DFT results

bare (001) surface of monoclinic HfO2, surface Hf atom (bonded to 4 O, and to 2 F of the adsorbate; 0.8 Å below the adsorbate-free surface's top heavy atom) beside intact adsorbed SiF4, coverage 0.95 × 10¹⁴ cm⁻² by PBEsol ΔSCF on r2SCAN+rVV10 geometries (remark: its lab check passed, but had no case like this; the surface is metastable, as it has a lower form; at best metastable, as a reacted form is lower; a bond of the surface opens; less sure for a transition metal in a compound) -> Hf 4f7/2 binding energy shift relative to the substrate peak 0.44 eV